{"compound": "Si(100)-(2×1):H with one H per dimer atom", "system": "BCl3 adsorbed, 1.18 nm² surface unit cell, gas-phase pressure of 10 Pa", "method": "transition-state theory on r²SCAN+rVV10", "remark": "not checked against measurements", "log10 of the equilibrium fractional coverage by the intact molecule, ignoring reactions (250 °C)": -9.6}
{"compound": "clean Cu(111) surface", "system": "Hf(NO3)4 adsorbed on a full inhibitor layer of butanethiol (bound by BuSH → C4H9S* + ½ H2; 6.1 per nm²), less one molecule per cell,, 1.48 nm² surface unit cell, gas-phase pressure of 10 Pa", "method": "transition-state theory on r²SCAN+rVV10", "remark": "not checked against measurements; the adsorbed precursor is ionized, so this holds only at about one per cell; with estimated vibrations", "log10 of the equilibrium fractional coverage by the intact molecule, ignoring reactions (250 °C)": -5.3}
{"compound": "amorphous Si₂N₂O (1.7 NH₂/nm², 3.4 OH/nm², 3.4 NH/nm²)", "system": "AsH3 adsorbed, 1.18 nm² surface unit cell, gas-phase pressure of 10 Pa", "method": "transition-state theory on ωB97M-V//r²SCAN+rVV10", "remark": "not checked against measurements; one patch of a glass that a learned potential made; the slab has a lower form", "log10 of the equilibrium fractional coverage by the intact molecule, ignoring reactions (250 °C)": -8.0}
{"compound": "amorphous HfO2 with 6.7 OH per nm²", "system": "PCl3 adsorbed, 1.19 nm² cell, gas at 10 Pa", "method": "transition-state theory on r²SCAN+rVV10", "remark": "not checked against measurements; one patch of a glass that a learned potential made", "log10 of the equilibrium fractional coverage by the intact molecule, ignoring reactions (250 °C)": -5.4}
{"compound": "clean W(110) surface", "system": "tricarbonyl(trimethylenemethane)ruthenium adsorbed on a full inhibitor layer of butylphosphonic acid (bound by BuPO3H2 → PC4H10O3* + ½ H2; 5.4 per nm²), less one molecule per cell,, 1.48 nm² surface unit cell, gas-phase pressure of 10 Pa", "method": "transition-state theory on r²SCAN+rVV10", "remark": "not checked against measurements; the reference layer relaxed to a lower form; with estimated vibrations", "log10 of the equilibrium fractional coverage by the intact molecule, ignoring reactions (250 °C)": -9.9}
{"compound": "amorphous Al2O3 with 7.2 OH per nm²", "system": "MoO2Cl2 adsorbed on a full inhibitor layer of pivalic acid (bound by tBuCOOH + OH* → C5H9O2* + H2O; 3.6 per nm²), 1.11 nm² cell, gas at 10 Pa", "method": "transition-state theory on r²SCAN+rVV10", "remark": "not checked against measurements; one patch of a glass that a learned potential made; the slab has a lower form; with estimated vibrations", "log10 of the equilibrium fractional coverage by the intact molecule, ignoring reactions (400 °C)": -10.9}
{"compound": "a-SiO₂ (4.1 OH/nm²)", "system": "isopropoxodimethylaluminium adsorbed on a full inhibitor layer of bis(dimethylamino)dimethylsilane (bound by SiMe2(NMe2)2 + H* → SiC4H12N* + C2H7N; 2.1 per nm²), less one molecule per cell,, 1.45 nm² surface unit cell, gas-phase pressure of 10 Pa", "method": "transition-state theory on optB88-vdW//r²SCAN+rVV10", "remark": "not checked against measurements; one patch of a glass that a learned potential made; the reference layer relaxed to a lower form; the slab has a lower form; with estimated vibrations", "log10 of the equilibrium fractional coverage by the intact molecule, ignoring reactions (250 °C)": -0.1}
{"compound": "bare TiN(100) surface", "system": "MoF6 adsorbed on a full inhibitor layer of bis(dimethylamino)dimethylsilane (bound by SiMe2(NMe2)2 → SiC4H12N* + C2H6N*; 1.1 per nm²), less one molecule per cell,, 1.78 nm² surface unit cell, gas-phase pressure of 10 Pa", "method": "transition-state theory on optB88-vdW//r²SCAN+rVV10", "remark": "not checked against measurements; with estimated vibrations", "log10 of the equilibrium fractional coverage by the intact molecule, ignoring reactions (400 °C)": 0.0}
{"compound": "clean Mo(110) surface", "system": "tricarbonyl(trimethylenemethane)ruthenium adsorbed on a full inhibitor layer of butanal (bound by butanal → C4H7O* + ½ H2; 5.9 per nm²), less one molecule per cell,, 1.54 nm² surface unit cell, gas-phase pressure of 10 Pa", "method": "transition-state theory on optB88-vdW//r²SCAN+rVV10", "remark": "not checked against measurements; with estimated vibrations", "log10 of the equilibrium fractional coverage by the intact molecule, ignoring reactions (250 °C)": -9.8}
{"compound": "bare Ru(0001)", "system": "WCl5 adsorbed, 1.01 nm² cell, gas at 10 Pa", "method": "transition-state theory on r²SCAN+rVV10", "log10 of the equilibrium fractional coverage by the intact molecule, ignoring reactions (250 °C)": 0.0}
{"compound": "a-Ta₂O₅ (4.7 OH/nm²)", "system": "bis(tert-butylimido)bis(dimethylamido)molybdenum adsorbed, 1.27 nm² surface unit cell, gas-phase pressure of 10 Pa", "method": "transition-state theory on optB88-vdW//r²SCAN+rVV10", "remark": "not checked against measurements; a lower, reacted state exists; crowded by its periodic images; one patch of a glass that a learned potential made; the slab has a lower form", "log10 of the equilibrium fractional coverage by the intact molecule, ignoring reactions (250 °C)": 0.0}
{"compound": "β-Si₃N₄(0001) with 6.0 × 10¹⁴ cm⁻² OH and 6.0 × 10¹⁴ cm⁻² NH", "system": "(cyclopentadienyl)tris(dimethylamido)hafnium adsorbed, 1.50 nm² surface unit cell, gas-phase pressure of 10 Pa", "method": "transition-state theory on ωB97M-V//r²SCAN+rVV10", "remark": "not checked against measurements; the slab has a lower form", "log10 of the equilibrium fractional coverage by the intact molecule, ignoring reactions (250 °C)": -7.8}
{"compound": "clean Pt(111) surface", "system": "HfCl4 adsorbed on a full inhibitor layer of ethanol (bound by EtOH → C2H5O* + ½ H2; 4.2 per nm²), 1.67 nm² surface unit cell, gas-phase pressure of 10 Pa", "method": "transition-state theory on r²SCAN+rVV10", "remark": "not checked against measurements; the reference layer relaxed to a lower form; with estimated vibrations", "log10 of the equilibrium fractional coverage by the intact molecule, ignoring reactions (250 °C)": 0.0}
{"compound": "Cu2O(100) with 5.6 bridging OH per nm² (a model of copper's native oxide)", "system": "tricarbonyl(trimethylenemethane)ruthenium adsorbed on a full inhibitor layer of butylphosphonic acid (bound by BuPO3H2 + OH* → PC4H10O3* + H2O; 5.6 per nm²), less one molecule per cell,, 1.43 nm² cell, gas at 10 Pa", "method": "transition-state theory on HSE06-D3(BJ)//r²SCAN+rVV10", "remark": "not checked against measurements; the reference layer relaxed to a lower form; with estimated vibrations", "log10 of the equilibrium fractional coverage by the intact molecule, ignoring reactions (250 °C)": -8.6}
{"compound": "hydroxylated (1̄11) surface of monoclinic ZrO₂, with 4.5 bridging OH groups per nm²", "system": "MoO2Cl2 adsorbed on a full inhibitor layer of trimethoxy(propyl)silane (bound by Si(nPr)(OMe)3 + H* → SiC5H13O2* + CH4O; 2.3 per nm²), 1.33 nm² surface unit cell, gas-phase pressure of 10 Pa", "method": "transition-state theory on optB88-vdW//r²SCAN+rVV10", "remark": "not checked against measurements; with estimated vibrations", "log10 of the equilibrium fractional coverage by the intact molecule, ignoring reactions (400 °C)": -10.5}
{"compound": "amorphous MoO3 with 4.1 OH per nm² (a model of molybdenum's native oxide)", "system": "bis(tert-butylimido)bis(dimethylamido)molybdenum adsorbed, 1.46 nm² cell, gas at 10 Pa", "method": "transition-state theory on rev-vdW-DF2//r²SCAN+rVV10", "remark": "not checked against measurements; an electron probably moves on adsorption; one patch of a glass that a learned potential made; the adsorbed molecule is an ion", "log10 of the equilibrium fractional coverage by the intact molecule, ignoring reactions (250 °C)": -4.9}
{"compound": "wurtzite CoO(0001) with 5.7 bridging OH per nm² (a model of cobalt's native oxide)", "system": "HfCl4 adsorbed on a full inhibitor layer of aniline (bound by aniline + OH* → C6H6N* + H2O; 3.6 per nm²), less one molecule per cell,, 1.40 nm² cell, gas at 10 Pa", "method": "transition-state theory on optB88-vdW//r²SCAN+rVV10", "remark": "not checked against measurements; this method nearly closes the oxide's gap; with estimated vibrations", "log10 of the equilibrium fractional coverage by the intact molecule, ignoring reactions (250 °C)": 0.0}
{"compound": "AlN(0001) with 3/4 ML NH₂ and 1/4 ML NH₃ on the top-layer Al atoms", "system": "dichlorobis(cyclopentadienyl)hafnium adsorbed, 1.00 nm² surface unit cell, gas-phase pressure of 10 Pa", "method": "transition-state theory on ωB97M-V//r²SCAN+rVV10", "remark": "not checked against measurements; the polar slab has an unscreened field", "log10 of the equilibrium fractional coverage by the intact molecule, ignoring reactions (250 °C)": -6.1}